Computed values

- In3AlS6 (Cm): rVV10 (remark: doubtful) mean electron effective mass 0.65 m_e
- Li₂PbF₆ (#162): vdW-DF2 mean electron effective mass 0.85 m_e
- CdSnO₃ (#161): DFT-r2SCAN mean electron effective mass 0.19 m_e
- TiSiC2 (P63mc): DFT-PBEsol mean electron effective mass 0.36 m_e
- Ba₃Hf₂SnO₉ (#164): BLYP mean electron effective mass 0.74 m_e
- KIrSe₂ (#160): DFT-PBEsol mean electron effective mass 0.33 m_e
- LiYPtSn (F-43m): r2SCAN-L (remark: doubtful) mean electron effective mass 1.08 m_e
- K₂NaRhH₆ (#164): BLYP mean electron effective mass 0.83 m_e